At the r2SCAN meta-GGA level, atacamite (copper oxychloride) (at 300 K) shows an anharmonic phonon line width in % of frequency (heat-capacity-weighted average) of 2.5.
At the r2SCAN meta-GGA level, Na2MgSiO4 in Pna21 (at 300 K) shows an anharmonic phonon line width in % of frequency (heat-capacity-weighted average) of 5.7.
According to r2SCAN+U, monoclinic lithium manganese hydroxysulfate (LiMn(SO4)(OH)) in P21/c, No. 14 (at 300 K) has an anharmonic phonon line width in % of frequency (heat-capacity-weighted average) of 2.5.
According to r2SCAN meta-GGA, RbZn(HSeO3)2Br in P2/c (at 300 K) has an anharmonic phonon line width in % of frequency (heat-capacity-weighted average) of 3.6.